We ran DFT-r2SCAN on intermetallic SrCu2In5 in Immm and found that its electrons per atom (filled shells, Cu 3d) is 9.7, its band centre from the Fermi level (filled shells, Cu 3d) is -3.47 eV, its electrons per atom (filled shells, In 5s) is 1.2, its band centre from the Fermi level (filled shells, In 5s) is -5.65 eV, its electrons per atom (filled shells, In 5p) is 2.3 and its band centre from the Fermi level (filled shells, In 5p) is -3.33 eV. We ran DFT-r2SCAN on intermetallic Sr3Au8Ga3 in C2/m and found that its electrons per atom (filled shells, Au 5d) is 9.7, its band centre from the Fermi level (filled shells, Au 5d) is -4.71 eV, its electrons per atom (filled shells, Ga 4s) is 1.5, its band centre from the Fermi level (filled shells, Ga 4s) is -6.48 eV, its electrons per atom (filled shells, Ga 4p) is 2.6 and its band centre from the Fermi level (filled shells, Ga 4p) is -3.29 eV. When Ac6Ge2MgS14 in P3 is calculated with r2SCAN+rVV10, the electrons per atom (filled shells, S 3p) is 4.7 and the band centre from the valence band top (filled shells, S 3p) is -1.90 eV. When intermetallic Au8Zn2Sn in C2/m is calculated with DFT-r2SCAN, the electrons per atom (filled shells, Sn 5p) is 2.7 and the band centre from the Fermi level (filled shells, Sn 5p) is -3.72 eV. When Tl2Cu2ThSe4 (thallium copper thorium selenide) in C2/m is calculated with r2SCAN+rVV10, the electrons per atom (filled shells, Th 5f) is 0.7, the band centre from the valence band top (filled shells, Th 5f) is -1.76 eV, the electrons per atom (filled shells, Se 4p) is 4.6 and the band centre from the valence band top (filled shells, Se 4p) is -2.99 eV. We ran DFT-r2SCAN on MgO8RaSi2Sr2 in P-3m1 and found that its electrons per atom (filled shells, Si 3p) is 0.9, its band centre from the valence band top (filled shells, Si 3p) is -3.61 eV, its electrons per atom (filled shells, O 2p) is 5.3 and its band centre from the valence band top (filled shells, O 2p) is -2.12 eV. When BaCu6As2 (barium copper arsenide) in P4/mmm is calculated with DFT-r2SCAN, the electrons per atom (filled shells, Ba 5p) is 6.0, the band centre from the Fermi level (filled shells, Ba 5p) is -13.83 eV, the electrons per atom (filled shells, Cu 3d) is 9.8, the band centre from the Fermi level (filled shells, Cu 3d) is -2.95 eV, the electrons per atom (filled shells, As 4s) is 1.8 and the band centre from the Fermi level (filled shells, As 4s) is -11.16 eV. When C10H12AgN7O3 in P-1 is calculated with r2SCAN+rVV10, the electrons per atom (filled shells, Ag 4d) is 9.8, the band centre from the valence band top (filled shells, Ag 4d) is -2.18 eV, the electrons per atom (filled shells, C 2p) is 2.5, the band centre from the valence band top (filled shells, C 2p) is -5.82 eV, the electrons per atom (filled shells, O 2p) is 4.5 and the band centre from the valence band top (filled shells, O 2p) is -3.86 eV.